DFT results

## Hf3RhIr2 (space group P4/mmm), 193Ir Mössbauer spectrum
r2SCAN results
quadrupole splitting (Ir): -1.51 mm/s
field gradient Vzz (Ir): -9.80 ×10²¹ V/m²
field gradient's asymmetry (Ir): 0.00

## Th2Fe17H3 (space group R-3m)
r2SCAN + SOC results
orbital moments (spins along c, Th): -0.067 μB
orbital moments (spins along a, Th): -0.073 μB

## AuGe₃Sc₃ (space group C2/m), recoil-free γ-ray resonance absorption by gold-197
r2SCAN results
quadrupole splitting (Au): 1.34 mm/s
field gradient Vzz (Au): 12.5 ×10²¹ V/m²
field gradient's asymmetry (Au): 0.25

## indium monosulfide (InS) (space group P6₃/mmc)
r2SCAN + SOC results
undoped carriers of each sign (600 K): 8.3e+13 per cm³

## melt-quenched amorphous Si-N-O (40 at.% N and 20 at.% O, balance Si), F substituting for N (F_N), mean across sites
HSE06 results
remark: this method failed its lab check in oxides; a learned potential made the glass
transition level above valence band (+2/+1): 2.04 eV
transition level below conduction band (+2/+1): 2.64 eV

## yttrium(III) sulfide (Y₂S₃) (space group Pnma), valence-band holes
r2SCAN + SOC results
remark: The undoped crystal's own electrons and holes change the coefficient by 10 μV/K or more up to 10¹⁸ per cm³ at 900 K, and the second set's often at heavier doping and lower temperature too. Those values hang on the gap, and on giving electrons and holes the same relaxation time. r2SCAN usually makes a gap too narrow. HSE06 gives these bands a gap of 1.44 eV
Seebeck coefficient at 300 K (doping 1e+21 per cm³): 32 μV/K

## LaNiPt (space group P6̄m2)
r2SCAN results
field gradient Vzz (Pt): 13.8 ×10²¹ V/m²
field gradient's asymmetry (Pt): 0.00

## Fr2Au2Tl (space group C2/c), 197Au Mössbauer spectrum
r2SCAN results
quadrupole splitting (Au): 1.76 mm/s
field gradient Vzz (Au): 16.0 ×10²¹ V/m²
field gradient's asymmetry (Au): 0.48

## ZrGeO4 (space group I41/a), Al on Ge's site, in the growth that favours it most
r2SCAN with HSE06 band edges results
formation energy with Fermi level at valence band top (charge 0): 1.95 eV
formation energy with Fermi level at valence band top (charge -1): 2.99 eV

## HfMoZr (space group I4mm)
r2SCAN results
field gradient's asymmetry (Hf): 0.00
field gradient's asymmetry (Zr): 0.00
field gradient's asymmetry (Mo): 0.00

## interface of La₀.₅Bi₀.₅AlO₃ with LaAl₀.₇₅Lu₀.₂₅O₃ grown on LaAl₀.₇₅Lu₀.₂₅O₃(001)
a dielectric-dependent hybrid + SOC results
hole barrier from the first layer into the second: 0.117 eV

## Co₃GeZr₄ (space group Pm)
r2SCAN results
Curie Weiss temperature: -364 K

## AuBi₂Pd₂ (space group C2/m), recoil-free γ-ray resonance absorption by gold-197
r2SCAN results
quadrupole splitting (Au): 2.21 mm/s
field gradient Vzz (Au): 18.5 ×10²¹ V/m²
field gradient's asymmetry (Au): 0.89

## BiHgTe₃Tl (space group Cmcm)
r2SCAN+rVV10 results
field gradient Vzz (Hg): -12.0 ×10²¹ V/m²
field gradient's asymmetry (Hg): 0.90
quadrupole coupling size (Hg): 112 MHz
highest NQR line (Hg): 63.1 MHz

## AlO₆Y₃ (space group Cmc2₁)
r2SCAN results
electron polaron mass: 1.6 m_e

## AuCFeY₂ (space group P4/mmm), recoil-free γ-ray resonance absorption by gold-197
r2SCAN results
quadrupole splitting (Au): 0.22 mm/s
field gradient Vzz (Au): 2.11 ×10²¹ V/m²
field gradient's asymmetry (Au): 0.00

## Ga₂NiTe₄ (space group P1)
r2SCAN+rVV10 results
rms displacement along one axis at 0 K (Ni): 0.049 Å
rms displacement along one axis at 0 K (Ga): 0.047 Å
rms displacement along one axis at 0 K (Te): 0.041 Å

## cation-ordered rocksalt lithium orthoniobate, Cl substituting for O (Cl_O), Wyckoff position 24g (0.12, 0.12, 0.64), chemical potential limit giving the lowest defect formation energy
r2SCAN with HSE06 band edges results
formation energy with Fermi level at valence band top (charge +1): -2.00 eV

## Ba3AlSb3 (space group Cmce), electrons
HSE06 + SOC results
highest power factor over relaxation time (300 K): 4.2 ×10¹⁰ W/(m K² s)
highest power factor over relaxation time (600 K): 12 ×10¹⁰ W/(m K² s)
highest power factor over relaxation time (900 K): 20 ×10¹⁰ W/(m K² s)

## DyNbO4 (space group I41/a), F on O's site
r2SCAN with HSE06 band edges results
remark: further charges may be stable
classical barrier to nonradiative capture (hole capture at charge 0): 2.83 eV

## AuBaGeSi₂Sr (space group Fmmm)
r2SCAN results
field gradient's asymmetry (Ge): 0.24

## theta-Al2O3 (space group C2/m), vacancy of O next to a vacancy of O
r2SCAN results
metastable transition level above valence band (+2/+1): 2.48 eV
metastable transition level above valence band (+1/0): 2.64 eV

## interface of InAlN (31.25% In) with GaN grown on GaN(101̄0)
HSE06 + SOC results
remark: the electron barrier from the first layer into the second missed its lab check
calculated first layer's gap: 3.229 eV

## F₈Pd₂Sr (space group C2/m)
r2SCAN shifted to the HSE06 gap results
Abbe number: 6.7